DFT results

Crystal & System & Method & Remark & Result \\
\hline
amorphous InGaZnO4 with 6.9 OH groups per square nanometer & reaction O-H* + O-W(NtBu)2(NMe2)* → (O)2W(NtBu)2* + HNMe2 (later ligand exchange; following O-H* + W(NtBu)2(NMe2)2 → O-W(NtBu)2(NMe2)* + HNMe2; the grafted W is bonded to one O and one OH of the surface), 1.16 nm² simulation cell & r²SCAN+rVV10 & one patch of a glass that a learned potential made & R(H-N) in the transition-state geometry, new bond 1.28 Å; d(O–H) at the TS (bond cleaved) 1.23 Å; d(W–N) at the TS (bond cleaved) 2.13 Å; νi(TS), lower bound 1198 cm⁻¹ \\
amorphous HfO2 with 6.7 OH groups per square nanometer & reaction O-H* + SiMe3(NMe2) → O-SiMe3* + HNMe2 (first ligand exchange), 1.19 nm² simulation cell & r²SCAN+rVV10 & one patch of a glass that a learned potential made; the saddle covers only part of the step & R(H-N) in the transition-state geometry, new bond 1.03 Å; R(Si-O) in the transition-state geometry, new bond 2.26 Å; d(O–H) at the TS (bond cleaved) 2.02 Å; d(Si–N) at the TS (bond cleaved) 1.95 Å; νi(TS), lower bound 99 cm⁻¹ \\
amorphous Si3N4 with surface densities of 4.3 NH2 and 4.3 NH per nm² & reaction N-H* + Hf(NEtMe)4 → N-Hf(NEtMe)3* + HNEtMe (Hf(NEtMe)4 = tetrakis(ethylmethylamido)hafnium), 2.33 nm² periodic slab model & r²SCAN+rVV10 & one patch of a glass that a learned potential made; the slab has a lower form & H–N separation at the saddle point for the bond that forms 1.33 Å; Hf–N separation at the saddle point for the bond that forms 2.39 Å; dTS(N–H) of the bond cleaved in the reaction 1.29 Å; dTS(Hf–N) of the bond cleaved in the reaction 2.23 Å; lower bound on the imaginary frequency along the reaction coordinate at the transition state 1145 cm⁻¹; ZPE(TS) − ZPE(separated reactants) -0.01 eV \\
methylated a-SiO2 slab modeling SiOCH, bearing 2.8 Si-CH3 groups and 1.4 OH groups per nm² & reaction O-H* + Mo(NtBu)2(NMe2)2 → O-Mo(NtBu)2(NMe2)* + HNMe2 (Mo(NtBu)2(NMe2)2 = bis(tert-butylimido)bis(dimethylamido)molybdenum), 1.45 nm² periodic slab model & r²SCAN+rVV10 & one patch of a glass that a learned potential made; the slab may have a lower form & H–N separation at the saddle point for the bond that forms 1.27 Å; Mo–O separation at the saddle point for the bond that forms 3.27 Å; dTS(O–H) of the bond cleaved in the reaction 1.21 Å; dTS(Mo–N) of the bond cleaved in the reaction 2.08 Å; lower bound on the imaginary frequency along the reaction coordinate at the transition state 519 cm⁻¹; ZPE(TS) − ZPE(separated reactants) -0.01 eV \\
amorphous Al2O3 surface bearing 7.2 OH groups per nm² & reaction O-H* + SiMe2(nBu)(NMe2) → O-SiMe2(nBu)* + HNMe2 (SiMe2(nBu)(NMe2) = butyl(dimethylamino)dimethylsilane), 2.22 nm² periodic slab model & r²SCAN+rVV10 & one patch of a glass that a learned potential made; the slab has a lower form & H–N separation at the saddle point for the bond that forms 1.03 Å; Si–O separation at the saddle point for the bond that forms 1.84 Å; dTS(O–H) of the bond cleaved in the reaction 2.31 Å; dTS(Si–N) of the bond cleaved in the reaction 2.16 Å; lower bound on the imaginary frequency along the reaction coordinate at the transition state 55 cm⁻¹; ZPE(TS) − ZPE(separated reactants) 0.17 eV \\
AlN(0001) with 3/4 ML NH2 and 1/4 ML NH3 on the top-layer Al atoms & reaction N-H* + Hf(NEtMe)4 → N-Hf(NEtMe)3* + HNEtMe (Hf(NEtMe)4 = tetrakis(ethylmethylamido)hafnium), 1.00 nm² periodic slab model & r²SCAN+rVV10 & crowded by its periodic images; the polar slab has an unscreened field & H–N separation at the saddle point for the bond that forms 1.29 Å; Hf–N separation at the saddle point for the bond that forms 2.89 Å; dTS(N–H) of the bond cleaved in the reaction 1.32 Å; dTS(Hf–N) of the bond cleaved in the reaction 2.21 Å; lower bound on the imaginary frequency along the reaction coordinate at the transition state 991 cm⁻¹; ZPE(TS) − ZPE(separated reactants) -0.01 eV \\
hydroxylated wurtzite ZnO(0001) with 5.6 bridging OH/nm² & reaction O-H* + O-Sn(NMe2)3* → (O)2Sn(NMe2)2* + HNMe2 (later ligand exchange; following O-H* + Sn(NMe2)4 → O-Sn(NMe2)3* + HNMe2; the grafted Sn is bonded to one O and one OH of the surface), 1.08 nm² simulation cell & r²SCAN+rVV10 & the polar slab has an unscreened field & R(H-N) in the transition-state geometry, new bond 1.32 Å; d(O–H) at the TS (bond cleaved) 1.21 Å; d(Zn–N) at the TS (bond cleaved) 4.11 Å; d(Sn–N) at the TS (bond cleaved) 2.24 Å; νi(TS), lower bound 1117 cm⁻¹ \\
TiN (100), bare & reaction Ru(tmm)(CO)3 → C7H5O3Ru* + H* (by C-H scission, with the H going to the surface's N; Ru(tmm)(CO)3 = tricarbonyl(trimethylenemethane)ruthenium), 1.16 nm² periodic slab model & r²SCAN+rVV10 & - & H–N separation at the saddle point for the bond that forms 1.27 Å; dTS(C–H) of the bond cleaved in the reaction 1.54 Å; lower bound on the imaginary frequency along the reaction coordinate at the transition state 1304 cm⁻¹ \\